DFT results

When rhombohedral ordered Ge$_{1.5}$Si$_{1.5}$N$_4$ [R3, #146] is calculated with DFT (PBEsol), the electron effective mass is 0.36 electron masses.
We ran DFT (PBE) on tetragonal ordered Ba$_{0.5}$Sr$_{0.5}$HfO$_3$ [P4/mmm, #123] and found that its electron effective mass is 0.46 electron masses.
We ran DFT (PBEsol) on tetragonal ordered LiTa$_{0.5}$Nb$_{0.5}$O$_3$ [P4/m, #83] and found that its electron effective mass is 0.45 electron masses.
When defect chalcopyrite HgGa2S4 [I-4] is calculated with SCAN, the electron effective mass is 0.21 electron masses.
We ran GLLB-SC on orthorhombic cadmium fluoride (CdF$_2$) [Pbcn, #60] and found that its electron effective mass is 0.52 electron masses. In experiments on CdF2 (Fm-3m), the electron mass is 0.4 m_e.
We ran PBE+D3(BJ) on B2 cesium bromide and found that its electron effective mass is 0.31 electron masses.
When cubic hafnium oxide [Fm-3m, #225] (at 9 gigapascals) is calculated with MS2, the electron effective mass is 0.82 electron masses.
When an atomically thin sheet of Sb$_2$SeTe$_2$ is calculated with MS2, the electron effective mass is 0.11 electron masses.